| compound | case | theory | remark | result |
|---|---|---|---|---|
| amorphous SiO$_2$ surface with an OH density of 4.1 nm⁻² | reaction O-H* + NiCp2 → O-Ni(C5H5)* + CpH (NiCp2 = bis(cyclopentadienyl)nickel) at a full inhibitor layer of (dimethylamino)trimethylsilane (bound by SiMe3(NMe2) + H* → SiC3H9* + C2H7N; 2.8 per nm²), lateral cell area 1.45 nm², under 10 Pa of gas | transition-state theory on optB88-vdW//r²SCAN+rVV10 | not checked against measurements; one patch of a glass that a learned potential made; the slab has a lower form; with estimated vibrations | Arrhenius parameter E$_a$ for the rate constant from the adsorbed state at 250 °C 2.64 eV; decadic logarithm of the rate coefficient in s⁻¹ for reaction out of the adsorbed state at 250 °C -13.1; base-10 logarithm of the reverse rate coefficient in s⁻¹ at 250 °C 4.6; log10 of the reactive sticking coefficient at 250 °C -23.2 |
| clean (100) surface of TiN | reaction TiCl4 → TiCl4* (between the inhibitors) at a full inhibitor layer of acetylacetone (enol) (bound by Hacac → C5H7O2* + ½ H2; 3.4 per nm²), less one molecule per cell,, lateral cell area 1.78 nm², under 10 Pa of gas | transition-state theory on rev-vdW-DF2//r²SCAN+rVV10 | not checked against measurements; from a constrained structure, not a true saddle; the adsorbed precursor is ionized, so this holds only at about one per cell; the top may be a constrained point on the way into the layer; with estimated vibrations | decadic logarithm of the rate coefficient in s⁻¹ for reaction out of the adsorbed state at 250 °C 8.9 |
| bare (0001) face of ruthenium | reaction [C6H6N]* + HfCp2Me2 → Me* + [C6H6N]Hf(C5H5)2Me* (HfCp2Me2 = bis(cyclopentadienyl)dimethylhafnium) at a full inhibitor layer of aniline (bound by aniline → C6H6N* + ½ H2; 1.9 per nm²), 1.57 nm² supercell | r²SCAN+rVV10 | not checked against measurements | ΔE$_{rxn}$ (separated reactants → adsorbed products) -1.53 eV |
| Si(100)-(2×1), with one Cl on each dimer atom | reaction Mo(PhEt)2 → Mo(PhEt)* + PhEt (Mo(PhEt)2 = bis(ethylbenzene)molybdenum), 1.18 nm² cell, gas at 10 Pa | transition-state theory on HSE06-D3(BJ)//r²SCAN+rVV10 | r2SCAN+rVV10 missed its lab check on sticking probabilities; a lower path may exist; a structure isn't fully relaxed; from a constrained structure, not a true saddle; its electronic state is in doubt; with estimated vibrations | log10 of the reactive sticking coefficient at 250 °C -20.8 |
| clean (100) surface of TiC | reaction Hf(NMe2)4 → C8H23HfN4* + H* (by C-H scission; Hf(NMe2)4 = tetrakis(dimethylamido)hafnium), 1.21 nm² supercell | optB88-vdW//r²SCAN+rVV10 | r2SCAN+rVV10 missed its lab check on barriers | ΔE‡ (from the adsorbed state) 1.18 eV; TS energy relative to separated reactants -1.36 eV |
| bare (111) face of copper | reaction HfCp2Me2 → HfC11H13* + CH3* (HfCp2Me2 = bis(cyclopentadienyl)dimethylhafnium) at a full inhibitor layer of aniline (bound by aniline → C6H6N* + ½ H2; 5.4 per nm²), 1.48 nm² supercell | r²SCAN+rVV10 | not checked against measurements; a surface atom is drawn up, over an unknown barrier; the top may be a constrained point on the way into the layer | TS energy relative to separated reactants 4.28 eV; transition-state destabilization by the inhibitor (positive if raised), inhibited minus uninhibited surface at their respective best sites 4.61 eV |
| Mo(110)-(2×1)-O (0.5 ML, threefold hollow sites) | reaction MoCl5 → MoCl4* + Cl* at a full inhibitor layer of butanethiol (bound by BuSH → C4H9S* + ½ H2; 5.0 per nm²), less one molecule per cell,, lateral cell area 1.82 nm², under 10 Pa of gas | transition-state theory on optB88-vdW//r²SCAN+rVV10 | not checked against measurements; a product has no bond to the surface, and might desorb; an unconfirmed saddle; each molecule is taken to wait as the bound ion; the adsorbed precursor is ionized, so this holds only at about one per cell; the product can fall back, so it assumes a further step that takes 1 s; the reference layer relaxed to a lower form; with estimated vibrations | log10 of the net rate per site in s⁻¹ at 250 °C, ignoring competing reactions -1.3; log10 of the net rate per site in s⁻¹ at 400 °C, ignoring competing reactions -3.5; log10 of the net rate per site in s⁻¹ at 550 °C, ignoring competing reactions -5.4 |
| Si$_{0.5}$Ge$_{0.5}$(100)-(2×1) slab with one H adsorbed on each atom of the surface dimers | reaction Ge-H* + Ru(EtCp)2 → Ge-Ru(EtCp)* + EtCpH (Ru(EtCp)2 = bis(ethylcyclopentadienyl)ruthenium), lateral cell area 1.22 nm², under 10 Pa of gas | transition-state theory on HSE06-D3(BJ)//r²SCAN+rVV10 | not checked against measurements; one random arrangement of the alloy | k$_B$ T² d ln k$_{des}$/dT for the gaseous product at 250 °C 1.31 eV; log10(k$_{des}$/s⁻¹) of the gaseous product at 250 °C 7.0 |
| bare W(110) | reaction [C4H9S]* + AlMe3 → Me* + [C4H9S]AlMe2 (AlMe3 = trimethylaluminium) at a full inhibitor layer of butanethiol (bound by BuSH → C4H9S* + ½ H2; 6.1 per nm²), 1.48 nm² cell | r²SCAN+rVV10 | not checked against measurements | ΔE$_{rxn}$ (separated reactants → adsorbed products) 1.84 eV |
| amorphous HfO$_2$ surface with an OH density of 6.7 nm⁻² | tris(cyclopentadienyl)lanthanum adsorbed, 1.19 nm² supercell | r²SCAN+rVV10 | one patch of a glass that a learned potential made | shortest adsorbate–surface La–O distance (La of the adsorbate, O of the surface) 2.62 Å; max. Δd/d$_0$ of the molecule's La-C bonds on adsorption 4 %; q$_{Bader}$ of the adsorbed molecule -0.03 e |
| a-Si$_3$N$_4$ with 4.3 F/nm² and 4.3 NH/nm² | reaction N-H* + Ru(PhEt)(Et-chd) → N-Ru(Et-chd)(PhEt·H)* (Ru(PhEt)(Et-chd) = (1-ethyl-1,4-cyclohexadiene)(ethylbenzene)ruthenium), lateral cell area 1.16 nm², under 10 Pa of gas | transition-state theory on optB88-vdW//r²SCAN+rVV10 | r2SCAN+rVV10 missed its lab check on sticking probabilities; a higher saddle may lie on the way; a lower path may exist; crowded by its periodic images; its edge-sharing tetrahedra may be unusually reactive; one patch of a glass that a learned potential made; the slab has a lower form; with estimated vibrations | decadic logarithm of the rate coefficient in s⁻¹ for reaction out of the adsorbed state at 250 °C -6.9 |
| hydroxylated (0001) face of hexagonal La$_2$O$_3$ at an areal OH density of 10.0 nm⁻² | reaction Ru(tmm)(CO)3 → RuC7H6O3* (in which the surface's O-H bond parts; Ru(tmm)(CO)3 = tricarbonyl(trimethylenemethane)ruthenium) at a full inhibitor layer of butanethiol (bound by BuSH + OH* → C4H9S* + H2O; 5.8 per nm²), less one molecule per cell,, lateral cell area 1.20 nm², under 10 Pa of gas | transition-state theory on ωB97M-V//r²SCAN+rVV10 | not checked against measurements; a higher saddle may lie on the way; an unconfirmed saddle; the slab has a lower form; the surface has many forms, and lower ones may exist; with estimated vibrations | Arrhenius parameter E$_a$ for the rate constant from the adsorbed state at 250 °C 2.36 eV; decadic logarithm of the rate coefficient in s⁻¹ for reaction out of the adsorbed state at 250 °C -10.5; log₁₀ of the forward reaction rate per surface site (s⁻¹) at 250 °C, back reaction ignored -18.3 |
| amorphous Al2O3 with 7.2 OH per nm² | reaction O-[C10H23Si]* + MoO2Cl2 → O-MoOCl2(O[C10H23Si])* at a full inhibitor layer of (dimethylamino)dimethyl(octyl)silane (bound by SiMe2(nOct)(NMe2) + H* → SiC10H23* + C2H7N; 2.7 per nm²), less one molecule per cell,, 1.11 nm² cell | optB88-vdW//r²SCAN+rVV10 | not checked against measurements; one patch of a glass that a learned potential made; the slab has a lower form | TS energy relative to separated reactants 0.37 eV; ΔE‡ (from the adsorbed state) 1.04 eV; ΔE$_{rxn}$ (separated reactants → adsorbed products) -0.91 eV |
| a-MoO$_3$ with 4.1 OH/nm² (Mo native oxide model) | reaction [C4H9S]* + Ru(tmm)(CO)3 → [C4H9S]Ru(tmm)(CO)2* + CO (Ru(tmm)(CO)3 = tricarbonyl(trimethylenemethane)ruthenium) at a full inhibitor layer of butanethiol (bound by BuSH + OH* → C4H9S* + H2O; 4.1 per nm²), less one molecule per cell,, lateral cell area 1.46 nm², under 10 Pa of gas | transition-state theory on HSE06-D3(BJ)//r²SCAN+rVV10 | not checked against measurements; from a constrained structure, not a true saddle; one patch of a glass that a learned potential made; with estimated vibrations | decadic logarithm of the rate coefficient in s⁻¹ for reaction out of the adsorbed state at 250 °C -5.1 |
| disordered RuO2 layer on Ru(0001), with 3.8 OH per nm² (a model of ruthenium's native oxide) | (cyclopentadienyl)trimethoxohafnium adsorbed, 1.57 nm² cell | transition-state theory on r²SCAN+rVV10 | not checked against measurements; includes a change of the surface's moments; includes a rearrangement of the surface; one patch of a glass that a learned potential made | Arrhenius E$_a$ for molecular desorption at 250 °C 2.53 eV; log10(A$_{des}$ / s⁻¹) for molecular desorption at 250 °C 23.1; log10 k$_{des}$ (k$_{des}$ in s⁻¹) for desorption of the intact molecule at 150 °C -7.1; log10 k$_{des}$ (k$_{des}$ in s⁻¹) for desorption of the intact molecule at 250 °C -1.3; log10 k$_{des}$ (k$_{des}$ in s⁻¹) for desorption of the intact molecule at 350 °C 2.6; log10 k$_{des}$ (k$_{des}$ in s⁻¹) for desorption of the intact molecule at 450 °C 5.4 |
| clean (100) face of TiN versus amorphous Si$_3$N$_4$ carrying 4.3 NH$_2$ and 4.3 NH groups per square nanometer | initial uptake of trihydrido(trimethylamine)aluminium with no inhibitor, precursor gas at 10 Pa | transition-state theory on r²SCAN+rVV10 (no better than guessing on published processes) | this method missed its lab check on sticking probabilities; first steps on ideal surfaces, not a film's selectivity; one patch of a glass that a learned potential made; the slab has a lower form; this approach missed its lab check on selectivity; uptake on TiN(100) may be too high | orders of magnitude in uptake-rate ratio, TiN(100) over Si$_3$N$_4$, at 150 °C 0.0; orders of magnitude in uptake-rate ratio, TiN(100) over Si$_3$N$_4$, at 250 °C 0.0; orders of magnitude in uptake-rate ratio, TiN(100) over Si$_3$N$_4$, at 350 °C -0.2 |
| AlN(0001), with NH2 on three in four of the top Al atoms and NH3 on the rest, carrying the product of N-H* + Ru(cymene)(chd) → N-Ru(cymene)(chd·H)* | reaction Ru(cymene)(chd·H)* + H2 → Ru(chd·H)(H2)* + cymene (with the co-reactant's H-H bond parted), lateral cell area 1.00 nm², under 10 Pa of gas | transition-state theory on HSE06-D3(BJ)//r²SCAN+rVV10 | not checked against measurements; a lower path may exist; crowded by its periodic images; the ligand could probably leave far faster unaided; the polar slab has an unscreened field; the precursor's own reaction is doubtful; the reference surface relaxed to a lower form | base-10 logarithm of the reverse rate coefficient in s⁻¹ at 250 °C 3.2; log10 of the reactive sticking coefficient at 250 °C -0.3 |
| amorphous WO$_3$ surface bearing 4.1 OH groups per square nanometer, a model of the native oxide on W metal | reaction O-[C6H11]* + Ru(EtCp)2 → O-Ru(EtCp)* + [C6H11]EtCp (Ru(EtCp)2 = bis(ethylcyclopentadienyl)ruthenium) at a full inhibitor layer of 3-hexyne (bound by hexyne + H* → C6H11*; 2.7 per nm²), less one molecule per cell,, lateral cell area 1.46 nm², under 10 Pa of gas | transition-state theory on r²SCAN+rVV10 | not checked against measurements; from a constrained structure, not a true saddle; one patch of a glass that a learned potential made; with estimated vibrations | log10 of the prefactor of the reaction from the adsorbed state in s⁻¹ at 250 °C 13.2; decadic logarithm of the rate coefficient in s⁻¹ for reaction out of the adsorbed state at 250 °C -36.9 |
| bare cubic TaN(100), distorted | tetrakis(dimethylamido)hafnium adsorbed on a full inhibitor layer of bis(dimethylamino)dimethylsilane (bound by SiMe2(NMe2)2 → SiC4H12N* + C2H6N*; 1.3 per nm²), lateral cell area 1.54 nm², under 10 Pa of gas | transition-state theory on rev-vdW-DF2//r²SCAN+rVV10 | not checked against measurements; its electronic state is in doubt; the ideal slab's distortion is peculiar to this cell; with estimated vibrations | common logarithm of the fraction of sites occupied by the intact molecule at equilibrium at 250 °C, disregarding reactions -9.0 |
| hydroxylated (0001) surface of wurtzite ZnO with 5.6 bridging OH groups per nm² | reaction C4H9S* → C4H8 + SH* at a full inhibitor layer of butanethiol (bound by BuSH + OH* → C4H9S* + H2O; 5.5 per nm²), 1.44 nm² supercell | transition-state theory on HSE06-D3(BJ)//r²SCAN+rVV10 | r2SCAN+rVV10 missed its lab check on layers' densities and losses; the polar slab has an unscreened field | log10 of the net rate per site in s⁻¹ at 150 °C, ignoring competing reactions -19.1; log10 of the net rate per site in s⁻¹ at 250 °C, ignoring competing reactions -12.8; log10 of the net rate per site in s⁻¹ at 350 °C, ignoring competing reactions -8.5; log10 of the net rate per site in s⁻¹ at 450 °C, ignoring competing reactions -5.3 |
| hydroxylated monoclinic ZrO2(-111), with 4.5 bridging OH per nm², carrying the product of O-H* + Ru(cymene)(chd) → O-Ru(cymene)(chd·H)* | H2 adsorbed, 1.33 nm² supercell | r²SCAN+rVV10 | not checked against measurements | adsorption energy of the intact molecule, negative when bound -0.13 eV |